Calculated properties

trigonal MgCdZn2O4 [P3m1], ε_biax = +2.25% in the (0001) plane, all other strains zero / r²SCAN / mean distance to the nearest neighbour 2.025 Å / shortest distance from Cd to its first shell of neighbours 2.165 Å / longest distance from Cd to its first shell of neighbours 2.260 Å
Hf3GeO8 [Pm-3m], on the lattice of Hf3ZrO8 / r²SCAN / mean distance to the nearest neighbour 2.164 Å / mean distance from the Ge site to its 8 nearest neighbours 2.154 Å
trigonal Sc3Al2BN6 [P3m1], in the Ga3Al2BN6 lattice / GGA-PBE / mean distance to the nearest neighbour 1.812 Å / mean distance from the Sc site to its 4 nearest neighbours 1.974 Å
Nb4C3Si MAX phase, -3% [0001] uniaxial strain, lateral dimensions fixed / r²SCAN / mean distance to the nearest neighbour 2.252 Å / shortest distance from C to its first shell of neighbours 2.182 Å / longest distance from C to its first shell of neighbours 2.248 Å
monoclinic CdZnV2O7 [C2], ε_biax = +2.25% in the (001) plane, all other strains zero / DFT-LDA / mean distance to the nearest neighbour 1.786 Å / shortest distance from Zn to its first shell of neighbours 2.082 Å / longest distance from Zn to its first shell of neighbours 2.159 Å
monoclinic RuNiGeSi [P2_1/m], in the CoNiGeSi lattice / GGA-PBE / mean distance to the nearest neighbour 2.308 Å / mean distance from the Ru site to its 6 nearest neighbours 2.405 Å
Sb4Se3Te3, two-dimensional (2D) nanosheet, +1.5% in-plane biaxial strain / GGA-PBE / mean distance to the nearest neighbour 2.910 Å / height between the outermost atoms 7.483 Å / shortest distance from Te to its first shell of neighbours 3.010 Å / longest distance from Te to its first shell of neighbours 3.155 Å
trigonal Mo2SSe3 [P3m1], [1-100]–[11-20] shear strain: +3% / PBE+D3(BJ) / mean distance to the nearest neighbour 2.474 Å / shortest distance from S to its first shell of neighbours 2.401 Å / longest distance from S to its first shell of neighbours 2.423 Å
rhombohedral InCu3O2 [R-3m], ε_biax = +3.6% in the (0001) plane, all other strains zero / GGA-PBEsol / mean distance to the nearest neighbour 1.961 Å / shortest distance from In to its first shell of neighbours 2.586 Å / longest distance from In to its first shell of neighbours 2.586 Å
monoclinic W3SnS6Se2 [Pm], ε_biax = +3% in the (001) plane, all other strains zero / PBE+D3(BJ) / mean distance to the nearest neighbour 2.467 Å / shortest distance from S to its first shell of neighbours 2.386 Å / longest distance from S to its first shell of neighbours 2.635 Å
orthorhombic TiNiIn [Amm2], in the TiNiAl lattice / DFT-LDA / mean distance to the nearest neighbour 2.372 Å / mean distance from the In site to its 12 nearest neighbours 2.687 Å
VNbC2 [R-3m], on the lattice of TaNbC2 / GGA-PBEsol / mean distance to the nearest neighbour 2.206 Å / mean distance from the V site to its 6 nearest neighbours 2.189 Å
Pb2ZrTiO6 [P4mm], +2.4% biaxial strain in the (001) plane, other dimensions held / GGA-PBEsol / mean distance to the nearest neighbour 2.078 Å / shortest distance from Ti to its first shell of neighbours 1.762 Å / longest distance from Ti to its first shell of neighbours 1.762 Å
CoBr2, two-dimensional (2D) nanosheet, in the CoCl2 lattice / r²SCAN / mean distance to the nearest neighbour 2.539 Å / height between the outermost atoms 3.017 Å / mean distance from the Br site to its 3 nearest neighbours 2.539 Å
Nb3As [Pm-3n], +2.25% shear strain between [001] and [110] / GGA-PBEsol / mean distance to the nearest neighbour 2.612 Å / shortest distance from As to its first shell of neighbours 2.825 Å / longest distance from As to its first shell of neighbours 2.858 Å
trigonal HfZr2N3 [P-3m1], +2.25% [0001] uniaxial strain, lateral dimensions fixed / GGA-PBE / mean distance to the nearest neighbour 2.287 Å / shortest distance from Zr to its first shell of neighbours 2.303 Å / longest distance from Zr to its first shell of neighbours 2.345 Å
PbO, two-dimensional (2D) nanosheet, +1.5% in-plane biaxial strain / GGA-PBEsol / mean distance to the nearest neighbour 2.227 Å / height between the outermost atoms 2.681 Å / shortest distance from Pb to its first shell of neighbours 2.227 Å / longest distance from Pb to its first shell of neighbours 2.490 Å
tetragonal Ba2InTaO6 [P4/mmm], ε_biax = -1.5% in the (110) plane, all other strains zero / GGA-PBEsol / mean distance to the nearest neighbour 2.156 Å / shortest distance from Ba to its first shell of neighbours 2.794 Å / longest distance from Ba to its first shell of neighbours 3.028 Å
trigonal Pt3SSe3Te2 [P3m1], ε_biax = +1.5% in the (0001) plane, all other strains zero / PBE+D3(BJ) / mean distance to the nearest neighbour 2.576 Å / shortest distance from Te to its first shell of neighbours 2.635 Å / longest distance from Te to its first shell of neighbours 2.646 Å
tetragonal NbGe2 [I4/mmm], in the NbSi2 lattice / DFT-LDA / mean distance to the nearest neighbour 2.663 Å / mean distance from the Ge site to its 10 nearest neighbours 2.679 Å
tetragonal LiAg6Cd [P4/mmm] / GGA-PBEsol (remark: doubtful) / mean distance to the nearest neighbour 2.834 Å / lattice constant c 8.086 Å / mean distance from the Ag site to its 12 nearest neighbours 2.866 Å
orthorhombic Sb2Te3 [Pnma], ε_biax = +3% in the (100) plane, all other strains zero / PBE+D3(BJ) / mean distance to the nearest neighbour 2.905 Å / shortest distance from Te to its first shell of neighbours 2.844 Å / longest distance from Te to its first shell of neighbours 3.393 Å
Ga3N2Sb [P3m1], +2.25% biaxial strain in the (0001) plane, other dimensions held / r2SCAN+rVV10 / mean distance to the nearest neighbour 2.090 Å / shortest distance from N to its first shell of neighbours 1.949 Å / longest distance from N to its first shell of neighbours 1.992 Å
Ga2Al3P4As [R3m], on the lattice of In2Al3P4As / GGA-PBEsol / mean distance to the nearest neighbour 2.444 Å / mean distance from the Ga site to its 4 nearest neighbours 2.459 Å